{"formula": "the gas-phase dissociation NbI → Nb + I", "xc": "B2GP-PLYP-D3(BJ)//ωB97X-D3(BJ)", "remark": "not checked against measurements; includes a large, rough spin-orbit shift", "bond dissociation energy (BDE) at 0 K [eV]": 3.36}
{"formula": "rutile-type TiO2 with 1 In on the Ti sublattice and 1 Cl on the O sublattice per 8-formula-unit cell", "case": "lowest-energy configuration in the search, zero-stress geometry, symmetry Cm, a ≤ b along the parent rutile axes", "xc": "PBEsol", "remark": "not checked against measurements; the cell is polar, so this may be a frozen ferroelectric's response; undoped rutile TiO2 comes out much too soft; includes local shifts around the defects", "ionic polarization calculated from formal charges [μC/cm²]": 19.6}
{"formula": "fluorosilicate glass (SiOF) with 7% F (modelled as Si36F8O68)", "case": "one HCl molecule", "xc": "transition-state theory on PBE0-D3(BJ) on r2SCAN+rVV10 geometries", "remark": "not checked against measurements; the glass is a bond-switching model; uncertain by an order of magnitude or more; a real film may be far more permeable", "log10 P (P in mol m⁻¹ s⁻¹ Pa⁻¹, dilute gas, 200 °C, median of 5 cells)": -22.9, "log10 P (P in mol m⁻¹ s⁻¹ Pa⁻¹, dilute gas, 400 °C, median of 5 cells)": -20.5, "log10 P (P in mol m⁻¹ s⁻¹ Pa⁻¹, dilute gas, 900 °C, median of 5 cells)": -18.0}
{"formula": "aqueous conversion of [Sb(HPO4)(OH)2(H2O)]⁻ (seesaw, singlet, ligand bound by 1 phosphoryl O, protonated at phosphoryl O) to [Sb(H2PO4)(OH)3]⁻ (seesaw, singlet, ligand bound by 1 phosphoryl O, protonated at phosphoryl O ×2)", "case": "balanced by liquid water; ligand, in any protonation state: phosphate", "xc": "ωB97M-V/SMD//B3LYP-D4 with no outer waters", "remark": "not checked against measurements", "standard Gibbs free energy change at 25 °C [kJ/mol]": -2.0}
{"formula": "OH-terminated amorphous HfO2 (6.7 OH nm⁻²)", "case": "reaction C3H9OSi* + H* → C3H10OSi at a full inhibitor layer of (diethylamino)trimethylsilane (bound by SiMe3(NEt2) + H* → SiC3H9* + C4H11N; 2.5 per nm²), 1.19 nm² periodic slab model", "xc": "transition-state theory on rev-vdW-DF2//r2SCAN+rVV10", "remark": "r2SCAN+rVV10 missed its lab check on layers' densities and losses; one patch of a glass that a learned potential made; the loss may only thin the layer", "log10 of the net turnover frequency in s⁻¹ at 150 °C, neglecting competing reactions": -1.5, "log10 of the net turnover frequency in s⁻¹ at 250 °C, neglecting competing reactions": 2.4, "log10 of the net turnover frequency in s⁻¹ at 350 °C, neglecting competing reactions": 4.6, "log10 of the net turnover frequency in s⁻¹ at 450 °C, neglecting competing reactions": 5.9}
{"formula": "amorphous oxide of Ga and Zn in the atomic ratio 1:2", "case": "Zn atom (neighbours O at 1.89, 1.90, 2.06, 2.22 and 2.39 Å; nearest metal Ga at 2.75 Å; 2.97 Å from the defect) at interstitial H (charge 0; as H on metal; nearest metals Zn at 1.7 Å, Zn at 1.9 Å, Zn at 2.9 Å, Zn at 3.0 Å and Ga at 3.1 Å)", "xc": "HSE06 on r2SCAN geometries", "remark": "a learned potential made the glass; this form is never the stable one in HSE06", "spin-up minus spin-down s-electron count in the atomic PAW sphere [electrons]": -0.002, "p contribution to the atom's net spin in its projector augmented-wave (PAW) sphere [electrons]": -0.002, "d spin density integrated over the atom's PAW sphere [electrons]": 0.004}
{"formula": "gaseous Cu(OiPr)", "case": "name: isopropoxocopper", "xc": "ωB97M-V without VV10//ωB97X-D3(BJ)", "μ [D]": 3.60}
{"formula": "the aqueous conversion of [Co(HO2)(OH)(H2O)4] (octahedral, quartet, ligand bound by 1 O, protonated at O) to [Co(H2O2)(OH)2(H2O)2] (trigonal bipyramidal, quartet, ligand bound by 1 OH, protonated at O and coordinated O)", "case": "balanced by liquid water; ligand, in any protonation state: peroxide", "xc": "ωB97M-V/SMD//B3LYP-D4 with no outer waters", "remark": "not checked against measurements", "standard Gibbs free energy change at 25 °C [kJ/mol]": 6.1}
{"formula": "alpha-quartz SiO2", "sg": "#154", "case": "B_Si–C_Si center, 0 charge state, S = 1/2, symmetry close to C1", "xc": "PBEsol on HSE06 geometries", "total spin population on the B atoms [electrons]": 0.00, "total spin population on the C atoms [electrons]": 0.00, "total spin population on the O atoms [electrons]": 1.00, "total spin population on the Si atoms [electrons]": 0.00}
{"formula": "Si3N4 (amorphous, 4.3 NH2 + 4.3 NH per nm²)", "case": "C atom (bonded to 3 H and C; one of 2 alike) of intact adsorbed AlMe2(OiPr), adsorbed at a surface density of 0.86 × 10¹⁴ per cm²", "xc": "r2SCAN on r2SCAN+rVV10 geometries", "remark": "one small patch, and a learned potential made the glass; the surface is metastable, as it has a lower form", "Bader charge on C in the ground state [e]": -0.01, "final-state Bader charge of C, including the core-hole charge [e]": -1.10, "increase in the adsorbate's Bader electron population with the core hole (an overestimate of the charge transfer)": 0.08, "spread of initial-state C 1s binding-energy shifts over like sites (maximum minus minimum) [eV]": 0.18}
{"formula": "third transition state in the aqueous cleavage of the Si-O bond of Si(OH)2F-OSi(OH)3 (a cluster model of SiO2) by HF with H3PO4", "case": "3 further explicit waters, etchant at 1 mol/L, its parts already together, associative path; at this point: Si-O breaks", "xc": "ωB97M-V/SMD//B3LYP-D4", "Wiberg bond index of the Si–O bond to the leaving group": 0.22, "IAO charge on the central Si atom [e]": 2.01, "IAO partial charge of the leaving oxygen atom [e]": -0.87}
{"formula": "aqueous cleavage of the Si-B bond of SiH2(OH)-BH3⁻ (a cluster model of boron-doped silicon) by HF", "case": "with 3 extra water molecules treated explicitly, 1 mol L⁻¹ etchant, direct pathway involving no adduct", "xc": "ωB97M-V/C-PCM//B3LYP-D4", "remark": "this method missed its lab check; the change with temperature is unreliable", "log10(k_Eyring/s⁻¹) per bond at 80 °C with 1 mol/L etchant": 0.1}
{"formula": "porous organosilica glass (SiCOH) with Me/Si = 2/3 (simulation cell: Si27C18O45H54)", "case": "reaction Si-O + H2 → Si-H + H-O of one molecule with one Si-O bond, attack on Si bonded to 4 O, cleaving one typical 1.61 Å bond to O that bridges 2 Si at 143°", "xc": "rev-vdW-DF2 on r2SCAN+rVV10 geometries", "remark": "not checked against measurements; the glass is a bond-switching model", "encounter complex energy relative to the infinitely separated molecule and glass [eV]": -0.08}
{"formula": "Si adatom on Si-terminated fluorite NiSi2(111)", "case": "ideal surface with the energetically preferred termination", "xc": "RPBE", "remark": "not checked against measurements; which defect holds an off-stoichiometry is unsure; this ideal face wouldn't be stable in equilibrium", "effective formation energy E_f,eff at T = 300 °C, referenced to the stoichiometric bulk [eV]": -0.26}
{"formula": "molecule of H2 occupying an interstice of a low-density amorphous InGaZnO4 network (mass density 5.53 g/cm³)", "case": "average over sites adjacent to voids", "xc": "HISS + transition-state theory with r2SCAN prefactors", "remark": "a learned potential made the glass; not checked against measurements", "log10 k for the minimum-barrier hop of H2 to a new site (k in s⁻¹), q = 0, at 100 °C": 3.3, "log10 k for the minimum-barrier hop of H2 to a new site (k in s⁻¹), q = 0, at 250 °C": 5.8, "log10 k for the minimum-barrier hop of H2 to a new site (k in s⁻¹), q = 0, at 400 °C": 7.1}
{"formula": "slab model of the orthorhombic Pca21 ZrO2 (111) surface (free-standing, 6 cation layers)", "case": "polar axis [001], (1×2) surface cell of 92 Å² with 2 × (OH⁻ adsorbed on the P+ surface, H⁺ on the P− surface)", "xc": "LDA on r2SCAN+rVV10 geometries", "remark": "not checked against measurements; sensitive to the arrangement of H", "electron potential energy in vacuum outside the positive polar surface minus that outside the negative one [eV]": 0.22}
{"formula": "H-transfer step from adsorbed HCO to the W(110) surface, HCO* → CO* + H*", "xc": "rev-vdW-DF2", "remark": "this method missed its lab check", "forward activation barrier from the adsorbed reactant [eV]": 0.92}
{"formula": "wurtzite AlN co-doped with Mg (16.7% of cation sites) and Hf (16.7% of cation sites)", "case": "(0001) film, equibiaxial strain +1%, one SQS realization (Al32Mg8Hf8N48), single polarization domain", "xc": "r2SCAN", "remark": "not checked against measurements", "33 component of the piezoelectric stress tensor e [C/m²]": 2.62, "31 component of the piezoelectric stress tensor e [C/m²]": -0.62, "15 component of the piezoelectric stress tensor e [C/m²]": -0.20, "effective thin-film piezoelectric coefficient e31,f [C/m²]": -2.12}
{"formula": "Ni-doped Pbcn HfO2 (6.25 cat.% Ni) with compensating O vacancies on 3.12% of O sites", "case": "fully relaxed Hf30Ni2O62 supercell, one special quasi-random structure", "xc": "r2SCAN+rVV10", "mean net Bader charge of Ni [e]": 1.30, "mean net Bader charge of Hf [e]": 2.73, "mean net Bader charge of O [e]": -1.36}
{"formula": "SiGe (space group F-43m) doped with 7.3×10²⁰ cm⁻³ Al occupying 3.12% of the Si sublattice", "case": "ordered alloy, periodically repeated neutral dopants, lattice constants fixed at the undoped r2SCAN values, no SOC", "xc": "LAK on r2SCAN geometries", "remark": "not checked against measurements", "rigid-band Fermi energy measured downward from the valence band edge of the dopant-free host at matched hole density [eV]": 0.289, "N(EF) of the undoped host with rigid bands at the same hole concentration [per eV per cm³]": 4.1e+21}
{"formula": "LaPd2Al3", "sg": "P6/mmm", "case": "r2SCAN structure", "xc": "r2SCAN+SOC + Boltzmann transport with a constant mean free path", "remark": "the same calculation in r2SCAN missed its lab check", "ordinary RH (B ∥ a, B → 0, 295 K) [×10⁻¹⁰ m³/C]": 0.254, "weak-field ordinary Hall constant at 295 K for a c-axis field (positive if hole-like) [×10⁻¹⁰ m³/C]": 1.44, "low-field ordinary Hall constant at 295 K, averaged over field directions (positive if hole-like) [×10⁻¹⁰ m³/C]": 0.648}
{"formula": "RuCp2 adsorbed on bare θ-TaN(0001), ending in Ta", "case": "intact molecule, surface coverage 1.12 nm^-2", "xc": "rev-vdW-DF2", "remark": "the same calculation in r2SCAN+rVV10 missed its lab check; partly dissociated, with a bond stretched by over 18%; the surface is metastable, as it has a lower form", "Ead (negative values indicate attraction to the surface) [eV]": -4.06}
{"formula": "tetragonal WSi2", "sg": "#139", "case": "vacancy-assisted silver migration, on the W sublattice, in a pair with one W vacancy", "xc": "r2SCAN", "Q_Bader(Ag), lowest-energy state [e]": -0.21, "μ(Ag) in the lowest-energy state [μB]": 0.0, "relaxation volume Ω_rel of the lowest-energy state [Å3]": 2.7, "nearest silver-silicon separation in the lowest-energy state [Å]": 2.65, "nearest silver-tungsten separation in the lowest-energy state [Å]": 3.21}
{"formula": "cleavage of hydrogen from surface-bound CH3CHCH, with CH2CHCH and H both staying adsorbed, on RuAl(100) terminated by aluminum", "xc": "RPBE//rev-vdW-DF2", "forward activation barrier from the adsorbed reactant [eV]": 1.69}